Calculated properties

## barium rhodate (P6_3/mmc, hexagonal)
r2SCAN results
site-averaged Rh spin moment (incl. induced contributions): 0.46 Bohr magnetons

## Tm2Cu2O5 (thulium copper oxide) (Pna2_1, orthorhombic)
r2SCAN results
hole effective mass along c: 9.5 m₀
hole eff. mass (a direction): 11 m₀
effective hole mass parallel to b: 18 m₀